We ran r²SCAN on a (101) slab of ordered Be2Hg0.5Zn0.5P2 (P-4m2, tetragonal) (remark: perhaps lowered by a distortion) and found that its surface energy σ is 0.51 J m⁻².
We ran QSGW with the vertex on chernovite (AsO4Y) and found that its quasiparticle band gap from QSGW including vertex corrections is 7.94 eV and its Eg^dir (QSGW + vertex) is 7.94 eV.
When B2Ca7 (P4/mmm, tetragonal) is calculated with r²SCAN, the net spin moment is 0.00 μB per atom.
We ran r²SCAN on Ba3LaCuAs4 (Pmmn) (no spin) and found that its formation energy is -1.20 eV atom⁻¹.
When F8SnZr (P4_2/m, tetragonal) is calculated with r²SCAN (remark: the crystal is unstable), the energy required to liberate one F2 molecule is 4.63 eV per molecule.
When Nb2O7V (P2_1, monoclinic) is calculated with r²SCAN+U+rVV10, the calculated density is 5.00 g/cm³ and the ΔE vs. competing phases is 20 meV/atom.
We ran HSE on Cl6Cs2MnSn (Fm-3m, cubic) and found that its theoretical minimum direct band gap is 3.54 eV, its calculated density is 3.50 g/cm³ and its ΔE vs. competing phases is 26 meV/atom.
We ran r²SCAN on a (105) slab of Ni2Pd3 (I4/mmm, tetragonal) and found that its work function φ is 4.96 eV.
We ran r²SCAN+rVV10 on BiNbSbSe6 (P1, triclinic) and found that its volume per atom is 26.0 Å³ per atom.
We ran r²SCAN on Re3Tc5OsGe (Pmn21) and found that its calculated density is 15.23 g/cm³, its ΔE vs. competing phases is 17 meV/atom, its cohesive energy is 6.64 eV atom⁻¹ and its density of states at the Fermi level is 0.67 per eV per atom.
We ran r²SCAN on Mn2N (P42/mnm) and found that its largest atom-resolved magnetic moment is 3.24 Bohr magnetons, its μ0M is 0.00 T, its unsigned degree of spin polarisation at EF is 0.00 % and its min(E_non-FM) − EFM is -243.6 meV per magnetic atom. As measured, Mn2N (orthorhombic, Pbcn) has an ordered moment of 1.6 μB (for Mn, 120 K).
We ran r²SCAN on a (120) slab of Ag4Cu4F32K5Tb (P4, tetragonal) (remark: perhaps lowered by a distortion) and found that its surface energy σ is 0.35 J m⁻².
When Gd3Nb4O3 (P21/m) is calculated with r²SCAN, the calculated density is 9.28 g/cm³, the ΔE vs. competing phases is 98 meV/atom, the cohesive energy is 6.39 eV atom⁻¹ and the density of states at the Fermi level is 0.72 per eV per atom.
We ran r²SCAN on a (001) slab of FeGa7Pd2 (I4/mmm, tetragonal) and found that its work function φ is 4.31 eV.
We ran r²SCAN on Gd2O5Ta (P6_3/mmc, hexagonal) and found that its volume per atom is 15.4 Å³ per atom.
We ran r²SCAN on the (113) surface of Co3Ni4Pt (P4/mmm) and found that its surface energy σ is 2.22 J m⁻².